compound	system	theory	result
first-order saddle point for N diffusion into the stepped Ru(10-15) surface	4.9 at./nm² of adsorbed N (5 per simulation cell), path linking the weakest-bound atom's most stable surface and subsurface (to 2.15 Å depth) sites, others as surface spectators	rev-vdW-DF2	height of the nitrogen atom over the uppermost atoms of the pristine surface -0.68 Å; nearest-neighbor N–Ru distance 1.84 Å; shortest distance from this nitrogen atom to another nitrogen atom of the layer 2.92 Å; q$_{Bader}$(N) -0.91 e
activated complex for nitrogen diffusion into the (111) face of platinum	10.6 N nm⁻² adsorbed layer with 5 atoms per cell, most weakly bound atom, between its lowest-energy site at depth 0 to 2.15 Å and that at depth 2.15 to 4.3 Å, other atoms of the layer left on the surface	rev-vdW-DF2	height of the nitrogen atom over the uppermost atoms of the pristine surface -1.05 Å; nearest-neighbor N–Pt distance 1.95 Å; shortest distance from this nitrogen atom to another nitrogen atom of the layer 2.80 Å; q$_{Bader}$(N) -0.64 e
the transition state for diffusion of N into the ferromagnetic Co(0001) surface	the most weakly bound atom of an adsorbed layer of 10.5 N atoms/nm² (5 per cell), with the others left on the surface, between its most stable site up to 2.15 Å deep and that 2.15 to 4.3 Å deep	rev-vdW-DF2	height of the nitrogen atom over the uppermost atoms of the pristine surface -1.90 Å; nearest-neighbor N–Co distance 1.71 Å; shortest distance from this nitrogen atom to another nitrogen atom of the layer 3.27 Å; q$_{Bader}$(N) -0.92 e; change in the slab's total magnetization -11.5 Bohr magnetons